C6H2B2Cl2S4 [P-1]
functional: r²SCAN+D3(BJ)
hole mass (harmonic mean over directions): 1.163 m_e